DFT results

formula & symmetry & case & theory & remark & result & expt. \\
\hline
Ge3C & P-4m2 & - & DFT-LDA & doubtful & electronic density of states near the Fermi level (within about 0.2 eV) 0.108 states/eV per atom & - \\
Hg2Cd4Se3Te3 & P3m1 & - & GGA-PBEsol & - & K0 46 GPa & - \\
CuHV2O6 & R3 & - & vdW-DF-C09 & - & cell volume per atom 9 Å³ per atom & - \\
PdNi7Si8 & Cm & -3% (001) biaxial strain & GFN1-xTB (tight binding) & doubtful: it relaxed to a cell whose proportions differ from the given one's by over 8% & cell volume per atom 14 Å³ per atom & - \\
NaLiAg2In4S8 & C2 & +4.5% equibiaxial strain in (001), other strain components zero & GGA-PBEsol & - & ⟨dNN⟩ 2.539 Å; min. In–1NN distance 2.494 Å; maximum distance from In to its first-shell neighbors 2.545 Å & - \\
La2ScAlO6 & P-6m2 & - & GGA-PBEsol & - & min. optical phonon freq. at Γ (imag. as negative) -28.75 cm^-1 & - \\
Mn6GaSnC2 & P4/mmm & - & WC & doubtful: it includes the strain energy of another functional's geometry & E_f -0.1 eV atom⁻¹ & - \\
NaLiP2Se4 & Cm & - & GGA-PBEsol & - & density 3.936 g cm⁻³; ⟨dNN⟩ 2.366 Å; unit-cell parameter a 5.452 Å; lattice constant b 5.363 Å; c 11.81 Å; conventional-cell β 94.61 deg & - \\
Zr3VC4 & Pm-3m & - & SevenNet-0 (machine-learned potential) & - & E_f -0.6 eV atom⁻¹ & - \\
VSSe & P-6m2 & -1% (0001) biaxial strain & LDA (VWN) & - & calculated Eg 0.0 eV & - \\
Si4Ge3Sn & Pm & +1% biaxial strain in the (001) plane & GFN1-xTB (tight binding) & - & cell volume per atom 24 Å³ per atom & - \\
Ga2SeS & P-6m2 & P-6m2 site ordering, fraction of unlike pairs = 33% & MACE-MPA-0+D3(BJ) (machine-learned potential) & - & cell volume per atom 24 Å³ per atom & - \\
LiTi3Se6 & P-3m1 & -1.2% (0001) biaxial strain & PBE+D3(BJ) & - & unit-cell parameter a 3.472 Å; c 18.23 Å; density 5.450 g cm⁻³; ⟨dNN⟩ 2.544 Å; min. Ti–1NN distance 2.522 Å; maximum distance from Ti to its first-shell neighbors 2.573 Å & - \\
HfTiFe2H2 & Amm2 & +1.6% equibiaxial strain in (001), other strain components zero & GGA-PBE & - & ⟨dNN⟩ 1.888 Å; min. Hf–1NN distance 2.149 Å; maximum distance from Hf to its first-shell neighbors 2.394 Å & - \\
HfSiO4 & Ima2 & - & r2SCAN meta-GGA & doubtful & orientationally averaged effective hole mass (harmonic average) 2.132 m₀ & - \\
Sr2GaNbO6 & P4/mmm & - & SevenNet-l3i5 (machine-learned potential) & - & Voigt–Reuss–Hill shear modulus 86.07 GPa; E_Hill 217.5 GPa; elastic stiffness constant C11 307.7 GPa; elastic stiffness constant C12 92.21 GPa; elastic stiffness constant C13 92.62 GPa; elastic stiffness constant C33 223.0 GPa & - \\
Mg2Zn3O5 & R3m & pressure: 4 GPa & vdW-DF2 & - & cell volume per atom 13 Å³ per atom & - \\
zinc blende tantalum carbide & - & - & GGA-PBE & - & K0 228 GPa & TaC (Fm-3m): bulk modulus = 330 GPa \\
TaCo3 & R-3m & pressure: 5 GPa & RPBE & - & electronic density of states near the Fermi level (within about 0.4 eV) 1.004 states/eV per atom & - \\
PZT 50/50 (Pb2ZrTiO6) & Pmm2 & - & LAK & doubtful: it includes the strain energy of another functional's geometry & E_f -2.7 eV atom⁻¹ & - \\
Mg2Zn2Si4P3N5 & P1 & - & HSE06 hybrid DFT & - & calculated Eg 2.7 eV & - \\
CdO & Fm-3m & - & optB88-vdW & - & Voigt–Reuss–Hill shear modulus 47.54 GPa; E_Hill 127.1 GPa; elastic stiffness constant C11 195.2 GPa; elastic stiffness constant C12 97.69 GPa; elastic stiffness constant C44 46.75 GPa; Hill-averaged Poisson ratio 0.337 & - \\
AlBNAs & P-6m2 & +1% biaxial strain in the (0001) plane & DFT-LDA & - & cell volume per atom 15 Å³ per atom & - \\
4H-zinc sulfide & - & -4.5% equibiaxial strain in (0001), other strain components zero & GGA-PBE & - & ⟨dNN⟩ 2.286 Å; min. Zn–1NN distance 2.286 Å; maximum distance from Zn to its first-shell neighbors 2.301 Å & - \\